Calculated properties

| compound | symmetry | case | functional | remark | result | observed |
|---|---|---|---|---|---|---|
| Cr | Im-3m | +0.5% biaxial strain in the (001) plane | TPSS | - | electronic DOS in a window of about ±0.2 eV centered on the Fermi energy 0.685 states/eV per atom; average band velocity magnitude at EF 5.350 10⁵ m/s; strain energy per atom 0.984 meV/atom; average in-plane normal stress (+ tensile, − compressive) 2.883 GPa | - |
| TaTiW₄ | C2/m | +1.6% uniaxial strain along [010] | vdW-DF2 | - | electronic DOS in a window of about ±0.2 eV centered on the Fermi energy 0.689 states/eV per atom | - |
| La4PSe3 | I4/mmm | - | r²SCAN | - | formation energy from the elements -2.19 eV/atom | - |
| CoFe₃Ni₂Pt₂ | Pmmm | - | GGA-PBEsol | - | mean atomic volume 12.0 Å3/atom | - |
| As₂CsMg₃PZn | Pmm2 | - | GW (G0W0@r²SCAN) | - | lowest photon energy hν with α ≥ 10 μm⁻¹ 3.152 eV; reflectance at 589 nm 24.19 %; n at 589 nm 2.936; imaginary refractive index (589 nm) 0.015; n at 193 nm 1.494; imaginary refractive index (193 nm) 2.325 | - |
| Nb2CoCu | I4/mmm | -1.5% uniaxial strain along [110] | HSE | - | calculated bandgap 0.00 eV | - |
| Ru3Ir | Immm | - | GGA-PBEsol | - | mean atomic volume 14.1 Å3/atom | - |
| TiMoCo6 | Fm-3m | - | r²SCAN | - | electronic DOS in a window of about ±0.2 eV centered on the Fermi energy 0.753 states/eV per atom; VRH shear modulus G 153.2 GPa; E_VRH 385.0 GPa; elastic constant C11 410.9 GPa; elastic constant C12 190.2 GPa; elastic constant C44 190.8 GPa | - |
| Ge4Se3Te | - | sheet | HSE | - | valence band maximum below the vacuum level 4.34 eV | - |
| CrMn₄Nb₅ | P4/mmm | -4.5% biaxial strain in the (001) plane | HSE | - | calculated bandgap 0.00 eV | - |
| Br₂FeI₂Li | C2 | - | HSEsol | - | calculated bandgap 2.60 eV | - |
| Ag₂Cr | I4/mmm | - | rev-vdW-DF2 | doubtful: it includes the strain energy of another functional's geometry | formation energy from the elements 0.44 eV/atom | - |
| Sb₄Sc₅Se | I4/m | - | PET-OMAD-S (machine-learned potential) | - | elastic constant C44 25.18 GPa; Hill-averaged Poisson ratio 0.258; longitudinal sound velocity vl (polycrystalline) 4.691 km/s; polycrystalline transverse sound velocity 2.679 km/s; θD from the mean sound velocity 309.4 K | - |
| NbV2C2 | R-3m | - | GGA-PBEsol | - | electronic DOS in a window of about ±0.2 eV centered on the Fermi energy 0.523 states/eV per atom | - |
| Pb2HfTiO6 | P4/mmm | - | GGA-PBEsol | doubtful | electron effective mass 0.73 m0 | - |
| BiPdSn | R3m | - | r²SCAN | doubtful | average band velocity magnitude at EF 8.271 10⁵ m/s | - |
| Ag₂Al₄CoPt | P4mm | - | GGA-PBEsol | - | VRH shear modulus G 41.72 GPa; E_VRH 113.7 GPa; elastic constant C11 191.0 GPa; elastic constant C12 99.63 GPa; elastic constant C13 127.9 GPa; elastic constant C33 149.9 GPa | - |
| Pb₂SSnSrTe₃ | Pm | - | LAK | - | electron effective mass 0.31 m0 | - |
| AlAsIn₃N₃ | Pm | +2.4% biaxial strain in the (100) plane | GGA-PBEsol | - | mean atomic volume 17.3 Å3/atom | - |
| Al₄Co₃Ni | P4/mmm | - | PET-OMat-S (machine-learned potential) | - | VRH shear modulus G 79.32 GPa; E_VRH 205.9 GPa; elastic constant C11 234.3 GPa; elastic constant C12 125.8 GPa; elastic constant C13 151.4 GPa; elastic constant C33 200.2 GPa | - |
| cinnabar-type CdTe | - | +2.4% shear strain between [11-20] and [0001] | HSE12s | - | lowest photon energy hν with α ≥ 10 μm⁻¹ 2.902 eV; reflectance at 589 nm 31.66 %; n at 589 nm 3.554; imaginary refractive index (589 nm) 0.254; n at 193 nm 1.498; imaginary refractive index (193 nm) 2.414 | unstrained CdTe (F-43m): refractive index = 2.75 (below the absorption edge) |
| Ta5MoSi8 | Amm2 | - | GGA-PBEsol | - | formation energy from the elements -0.45 eV/atom | - |
| CoFe₆Ni₅ | P2/m | at 9 GPa | PET-OMat-S (machine-learned potential) | - | mean atomic volume 10.1 Å3/atom | - |
| Al₂Co₃Ga₂ | R-3m | - | PET-OMat-S (machine-learned potential) | - | elastic constant C44 61.74 GPa; Hill-averaged Poisson ratio 0.276; longitudinal sound velocity vl (polycrystalline) 5.995 km/s; polycrystalline transverse sound velocity 3.333 km/s; θD from the mean sound velocity 468.9 K | - |
| TiSb3P | Pm | - | optPBE-vdW | - | mean atomic volume 25.0 Å3/atom | - |
| GeNi₂Si₃W₂ | P4mm | - | GGA-PBEsol | - | formation energy from the elements -0.09 eV/atom | - |
| CaNRh | P4₂/mmc | - | SevenNet-l3i5 (machine-learned potential) | without LO-TO splitting | ω_max(Γ) 656 cm^-1 | - |
| AsLuO₃ | R3m | - | GGA-PBEsol | doubtful: two programs disagree under PBEsol | electron effective mass 0.90 m0 | - |
| Co4PdMn | Cm | - | HSE | - | magnetic moment 1.93 Bohr magnetons per atom | - |
| AuCsO₈S₂ | P-1 | - | evGW0@PBEsol | - | calculated bandgap 5.08 eV | - |
| VMnAl2 | P4/mmm | -3% biaxial strain in the (001) plane | HISS | - | electronic DOS in a window of about ±0.2 eV centered on the Fermi energy 0.292 states/eV per atom; near-EF spin polarization -56.63 %; maximum site-projected spin moment 3.450 Bohr magnetons | - |
| Mg₃S₂Te | P6₃mc | - | r²SCAN | - | electron effective mass 0.27 m0 | - |